a shorted capacitor of polar (Pca21) Hf0.5Zr0.5O2 (001) between O-ended RuO2(100) electrodes, 8 cation planes thick, ordered alloy, rutile RuO2 strained to fit the film, abrupt single-domain model, polarization counted from cubic fluorite, with 1 O removed for each outermost cation at its top interface, polarized away from the top interface
functional: TASK on r2SCAN+rVV10 geometries
remark: not checked against measurements; an electrode reconstructed; sensitive to spin
normal component of the electric field within the film (negative if directed against the polarisation): -2.1 MV/cm

wurtzite AlN(0001) capacitor with short-circuited Pd(001) electrodes, film thickness 8 cation planes, face-centered cubic palladium strained in-plane to match the film, atomically sharp interfaces, single-domain state
functional: RPBE on r2SCAN+rVV10 geometries
remark: not checked against measurements
normal component of the electric field within the film (negative if directed against the polarisation): -2.6 MV/cm